{"formula": "LaGaC3", "sg": "P6/mmm", "xc": "r2SCAN", "net magnetic moment μ [μ_B/atom]": 0.00}
{"formula": "BeSi2CN2", "sg": "I-4m2", "xc": "HSE06", "ΔEf [eV per atom]": -0.92}
{"formula": "LiCaVO4", "sg": "I-4", "xc": "r2SCAN", "V/N [Å^3/atom]": 12.2}
{"formula": "HfNbO3N", "sg": "P21", "xc": "r2SCAN", "V/N [Å^3/atom]": 11.2}
{"formula": "Mg7Sn2Sb2", "sg": "R-3m", "xc": "HSE06", "theoretical minimum vertical gap between the valence and conduction bands [eV]": 1.27}
{"formula": "LiAl4O5(OH)3", "sg": "R3m", "xc": "r2SCAN", "V/N [Å^3/atom]": 7.8}
{"formula": "Y4N3S", "sg": "R-3m", "xc": "r2SCAN+rVV10", "ΔEf [eV per atom]": -2.10}
{"formula": "TiSn2O6", "sg": "P42/mnm", "case": "temperature: 300", "xc": "r2SCAN", "κL along the highest-κ direction at 300 K (r2SCAN, BTE) [W/mK]": 21.16, "isotopically pure average lattice thermal conductivity at 300 K (r2SCAN, BTE) [W/mK]": 19.25, "four-phonon contribution to the total scattering rate of heat-carrying phonons at 300 K (BTE, r2SCAN) [%]": 4.0, "phonon mean-free-path at a normalised accumulated thermal conductivity of 0.5 at 300 K (Peierls–Boltzmann equation, r²SCAN) [nm]": 62.9, "r2SCAN phonon thermal conductivity in the a direction at 300 K from Boltzmann transport theory [W/mK]": 17.60, "lattice thermal conductivity along the b axis at 300 K (BTE, r2SCAN) [W/mK]": 17.60}
{"formula": "Ge2SbSe2", "sg": "R3m", "xc": "HSE06+D3", "theoretical band gap Eg [eV]": 0.19}
{"formula": "(11-20)-oriented ordered Mg0.5Zn0.5S surface", "sg": "P3m1", "xc": "r2SCAN", "specific surface energy [J/m^2]": 0.54}
{"formula": "CaMgMo3O8", "sg": "P63mc", "case": "temperature: 300", "xc": "Boltzmann equation in PET-MAD, on a structure that the potential relaxed and DFT didn't", "κC/(κP + κC) at 300 K (phonon BTE, ML potential) [%]": 4.00, "fractional four-phonon scattering rate Γ4/Γ_tot of heat-carrying phonons at 300 K from the Boltzmann transport equation (BTE) using an ML interatomic potential [%]": 3.0, "phonon mean free path at 50% cumulative lattice thermal conductivity at 300 K (BTE, machine-learning potential) [nm]": 48.4, "κL along a at 300 K (MLIP, BTE) [W/mK]": 10.04, "b-axis lattice thermal conductivity at 300 K (machine-learned interatomic potential, phonon BTE) [W/mK]": 10.04, "MLIP-based BTE lattice thermal conductivity along c at 300 K [W/mK]": 3.20}
{"formula": "LiCuMn5Te8", "sg": "P-42m", "xc": "r2SCAN", "max. atomic moment [Bohr magnetons]": 4.21, "magnetisation μ0M [T]": 0.54, "magnitude of the spin polarisation P at the Fermi energy [%]": 100, "energetic preference for ferromagnetism over the lowest-lying alternative ordering [meV per magnetic atom]": 28}
{"formula": "Rh3PbGe2", "sg": "P6/mmm", "xc": "r2SCAN", "rigidity modulus [GPa]": 79, "Young modulus [GPa]": 204}
{"formula": "Ti2NbRe", "sg": "F-43m", "xc": "r2SCAN", "calculated density [g/cm3]": 9.47, "cohesive energy per atom [eV per atom]": 6.07, "total DOS at the Fermi energy [per eV per atom]": 0.57}
{"formula": "Ca3V2O8", "sg": "C2/m", "experiment": "Ca3V2O8 (R3c): optical gap = 3.5 eV (fundamental absorption boundary, optical absorption)", "xc": "GW (G0W0@r2SCAN)", "theoretical band gap Eg [eV]": 6.03}
{"formula": "MgAl3", "sg": "P4/mmm", "xc": "r2SCAN", "calculated density [g/cm3]": 2.52, "formation energy ΔEcp relative to the most competing phases [meV/atom]": 29, "cohesive energy per atom [eV per atom]": 3.10, "total DOS at the Fermi energy [per eV per atom]": 0.37}
{"formula": "Lu3GaSe2", "sg": "Immm", "xc": "r2SCAN+rVV10", "V/N [Å^3/atom]": 22.7}
{"formula": "Mg2HfIr2Au", "sg": "P4/mmm", "xc": "PBEsol", "net magnetic moment μ [μ_B/atom]": 0.00}
{"formula": "(111)-oriented AgAlSi2AsP3 surface", "sg": "P1", "xc": "r2SCAN", "remark": "may be polar", "specific surface energy [J/m^2]": 0.83}
{"formula": "ordered Sn0.5Si0.5O2", "sg": "P-1", "xc": "a learned potential, harmonic, on a structure that the potential relaxed and DFT didn't", "lowest zone-center optical phonon frequency (MLIP, imaginary shown as negative) [cm^-1]": 86, "maximum phonon frequency at Γ from a machine-learned interatomic potential (no NAC) [cm^-1]": 1168, "lowest phonon frequency at cell-doubling wavevectors from a machine-learning potential (negative if imaginary) [cm^-1]": 31, "wavenumber of the largest imaginary mode from a machine-learned force field (written as negative, 0 if absent) [cm^-1]": 0, "phonon ω_max (MLIP) [cm^-1]": 1202, "mean phonon frequency ⟨ω⟩ (MLIP) [cm^-1]": 488}
{"formula": "WSi12As6", "sg": "P-1", "xc": "r2SCAN", "net magnetic moment μ [μ_B/atom]": 0.00}
{"formula": "Rb4LiSn8TeBr3Cl16", "sg": "P1", "xc": "HSEsol, of the electrons alone, at long wavelengths", "birefringence δ": 0.325, "RI": 2.002}
{"formula": "Na2V3O7", "sg": "P-31c", "xc": "r2SCAN+U", "calculated density [g/cm3]": 3.18, "formation energy ΔEcp relative to the most competing phases [meV/atom]": 14}
{"formula": "(001)-oriented ZnGa4ON4 surface", "sg": "Imm2", "xc": "r2SCAN", "specific surface energy [J/m^2]": 1.89}